Computed values

r2SCAN molecular dynamics predicts that one impact of a neutral 15 eV Ar atom on rearranged form of amorphous Al2O3 with F (incident along the normal, aimed at a point 0.1 Å from the middle of the widest gap between the top atoms, on a line that passes 0.39 Å from Al 1.4 Å below the top and 1.55 Å from O 0.9 Å below the top, slab at 0 K) (remark: one trajectory, not a mean; a learned potential made the glass) has a greatest recoil energy of any of the slab's F atoms of 0.15 eV.